Calculated properties

formula	symmetry	case	functional	remark	segregation energy per Ga atom from the bulk to the relaxed fracture surface (negative for an embrittler) [eV]	change in relaxed work of separation ΔW_sep/W_sep,0 relative to the pure crystal [%]
iridium	Fm-3m, cubic	cleavage through a sheet of Ga on Ir sites in the (111) plane, 3.91 Ga atoms/nm² (1 per 4 primitive surface cells), charge-neutral supercell, cleaved between atomic layers 2.22 Å apart	r²SCAN	this method missed its lab check	-0.55	-6.8